We ran r²SCAN+rVV10 on a shorted capacitor of polar (Pca21) Hf0.5Zr0.5O2 (001) between W(110) electrodes (8 cation planes thick, ordered alloy, bcc W strained to fit the film, abrupt single-domain model, polarization counted from cubic fluorite, polarized from bottom to top, with one added H atom between cation planes 1 and 2 from the bottom, one per 79 Å², neutral cell, planes counted from the interface that the polarization points away from) (remark: not checked against measurements) and found that its out-of-plane polar shift between the cation and anion sublattices at cation layer 2 is 0.31 Å, its out-of-plane polar shift between the cation and anion sublattices at cation layer 3 is 0.32 Å, its out-of-plane polar shift between the cation and anion sublattices at cation layer 4 is 0.32 Å, its out-of-plane polar shift between the cation and anion sublattices at cation layer 5 is 0.32 Å, its out-of-plane polar shift between the cation and anion sublattices at cation layer 6 is 0.33 Å and its out-of-plane polar shift between the cation and anion sublattices at cation layer 7 is 0.33 Å.

When the short-circuited Rh/o-Hf$_{0.5}$Zr$_{0.5}$O$_2$/Rh heterostructure (polar Pca2_1 phase, all layers (111)-oriented) (6 cation planes thick, ordered alloy, fcc Rh strained to fit the film, abrupt single-domain model, polarization counted from cubic fluorite, with 1/2 O removed and 1/2 N added for each outermost cation at its top interface, polarized away from the top interface, planes counted from the interface that the polarization points away from) is calculated with r²SCAN+rVV10 (remark: not checked against measurements), the out-of-plane polar shift between the cation and anion sublattices at cation layer 2 is 0.18 Å, the out-of-plane polar shift between the cation and anion sublattices at cation layer 3 is 0.18 Å, the out-of-plane polar shift between the cation and anion sublattices at cation layer 4 is 0.18 Å, the out-of-plane polar shift between the cation and anion sublattices at cation layer 5 is 0.18 Å and the out-of-plane polar shift between the cation and anion sublattices at cation layer 6 is 0.24 Å.

When a short-circuited IrO$_2$(100)/Hf$_{0.5}$Zr$_{0.5}$O$_2$(001)/IrO$_2$(100) capacitor with a polar Pca2_1 film and O-terminated electrodes (10 cation planes thick, ordered alloy, rutile IrO2 strained to fit the film, abrupt single-domain model, polarization counted from cubic fluorite, planes counted from the interface that the polarization points away from) is calculated with r²SCAN+rVV10 (remark: not checked against measurements; the film became distorted at an interface), the out-of-plane polar shift between the cation and anion sublattices at cation layer 2 is 0.13 Å, the out-of-plane polar shift between the cation and anion sublattices at cation layer 3 is 0.20 Å, the out-of-plane polar shift between the cation and anion sublattices at cation layer 4 is 0.21 Å, the out-of-plane polar shift between the cation and anion sublattices at cation layer 5 is 0.21 Å, the out-of-plane polar shift between the cation and anion sublattices at cation layer 6 is 0.21 Å and the out-of-plane polar shift between the cation and anion sublattices at cation layer 7 is 0.21 Å.